First-principles data

At the DFT-r2SCAN level, Ni6InSb in Pmm2, orthorhombic shows an ε2 at 0.5 eV excluding the intraband (Drude) term of 76, an ε2 at 0.75 eV excluding the intraband (Drude) term of 48, an ε2 at 1 eV excluding the intraband (Drude) term of 35, an ε2 at 1.25 eV excluding the intraband (Drude) term of 29, an ε2 at 1.5 eV excluding the intraband (Drude) term of 24 and an ε2 at 2 eV excluding the intraband (Drude) term of 15.
According to DFT-r2SCAN, SrRhPtAl5 in Imm2, orthorhombic has an ε2 at 3 eV excluding the intraband (Drude) term of 10 and an ε2 at 5 eV excluding the intraband (Drude) term of 6.7.
According to DFT-r2SCAN, La3NiAl5 in P-62m, hexagonal has an ε2 at 0.5 eV excluding the intraband (Drude) term of 41, an ε2 at 0.75 eV excluding the intraband (Drude) term of 28, an ε2 at 1 eV excluding the intraband (Drude) term of 33, an ε2 at 1.25 eV excluding the intraband (Drude) term of 36, an ε2 at 1.5 eV excluding the intraband (Drude) term of 28 and an ε2 at 2 eV excluding the intraband (Drude) term of 26.
According to DFT-r2SCAN, YNi2Te3 in P2_1/m, monoclinic has an ε2 at 3 eV excluding the intraband (Drude) term of 6.5 and an ε2 at 5 eV excluding the intraband (Drude) term of 6.0.
According to DFT-r2SCAN, Sc3Pt3Zn2 in P6_3/mcm, hexagonal has an ε2 at 0.5 eV excluding the intraband (Drude) term of 63, an ε2 at 0.75 eV excluding the intraband (Drude) term of 54, an ε2 at 1 eV excluding the intraband (Drude) term of 47, an ε2 at 1.25 eV excluding the intraband (Drude) term of 44, an ε2 at 1.5 eV excluding the intraband (Drude) term of 32 and an ε2 at 2 eV excluding the intraband (Drude) term of 15.
According to DFT-r2SCAN, Li3Pd2Sn in Fddd has an ε2 at 3 eV excluding the intraband (Drude) term of 7.5 and an ε2 at 5 eV excluding the intraband (Drude) term of 5.4.
According to DFT-r2SCAN, AgAuIn2 in Amm2 has an ε2 at 3 eV excluding the intraband (Drude) term of 6.1 and an ε2 at 5 eV excluding the intraband (Drude) term of 3.0.
At the DFT-r2SCAN level, Hf4Pd15Al in P4/mmm, tetragonal shows an ε2 at 3 eV excluding the intraband (Drude) term of 22 and an ε2 at 5 eV excluding the intraband (Drude) term of 8.1.
At the r²SCAN+rVV10 level, ScHf3Te8 in R-3m, rhombohedral shows an ε2 at 3 eV excluding the intraband (Drude) term of 4.3 and an ε2 at 5 eV excluding the intraband (Drude) term of 8.6.
At the DFT-r2SCAN level, Rh5Al2Si in Pbam, orthorhombic shows an ε2 at 0.5 eV excluding the intraband (Drude) term of 58, an ε2 at 0.75 eV excluding the intraband (Drude) term of 52, an ε2 at 1 eV excluding the intraband (Drude) term of 47, an ε2 at 1.25 eV excluding the intraband (Drude) term of 35, an ε2 at 1.5 eV excluding the intraband (Drude) term of 32 and an ε2 at 2 eV excluding the intraband (Drude) term of 28.
According to DFT-r2SCAN, Ca3Mg2Rh in C2/c, monoclinic has an ε2 at 3 eV excluding the intraband (Drude) term of 5.4 and an ε2 at 5 eV excluding the intraband (Drude) term of 2.9.
According to DFT-r2SCAN, Hf4CuC3 in P6_3/mmc, hexagonal has an ε2 at 0.5 eV excluding the intraband (Drude) term of 42, an ε2 at 0.75 eV excluding the intraband (Drude) term of 35, an ε2 at 1 eV excluding the intraband (Drude) term of 25, an ε2 at 1.25 eV excluding the intraband (Drude) term of 31, an ε2 at 1.5 eV excluding the intraband (Drude) term of 27 and an ε2 at 2 eV excluding the intraband (Drude) term of 16.
According to DFT-r2SCAN, La2CoGe in P2_1/m, monoclinic has an ε2 at 0.5 eV excluding the intraband (Drude) term of 26, an ε2 at 0.75 eV excluding the intraband (Drude) term of 30, an ε2 at 1 eV excluding the intraband (Drude) term of 24, an ε2 at 1.25 eV excluding the intraband (Drude) term of 24, an ε2 at 1.5 eV excluding the intraband (Drude) term of 23 and an ε2 at 2 eV excluding the intraband (Drude) term of 17.
At the DFT-r2SCAN level, Pd2ZrSn in Fm-3m shows an ε2 at 0.5 eV excluding the intraband (Drude) term of 15, an ε2 at 0.75 eV excluding the intraband (Drude) term of 13, an ε2 at 1 eV excluding the intraband (Drude) term of 17, an ε2 at 1.25 eV excluding the intraband (Drude) term of 22, an ε2 at 1.5 eV excluding the intraband (Drude) term of 19 and an ε2 at 2 eV excluding the intraband (Drude) term of 15.
At the DFT-r2SCAN level, Sc5Ag4Au in P4/mmm, tetragonal shows an ε2 at 0.5 eV excluding the intraband (Drude) term of 70, an ε2 at 0.75 eV excluding the intraband (Drude) term of 18, an ε2 at 1 eV excluding the intraband (Drude) term of 7.7, an ε2 at 1.25 eV excluding the intraband (Drude) term of 7.1, an ε2 at 1.5 eV excluding the intraband (Drude) term of 7.0 and an ε2 at 2 eV excluding the intraband (Drude) term of 5.5.
At the DFT-r2SCAN level, Ba2SrGa2Si2 in Immm, orthorhombic shows an ε2 at 0.5 eV excluding the intraband (Drude) term of 5.5, an ε2 at 0.75 eV excluding the intraband (Drude) term of 9.7, an ε2 at 1 eV excluding the intraband (Drude) term of 12, an ε2 at 1.25 eV excluding the intraband (Drude) term of 13, an ε2 at 1.5 eV excluding the intraband (Drude) term of 12 and an ε2 at 2 eV excluding the intraband (Drude) term of 14.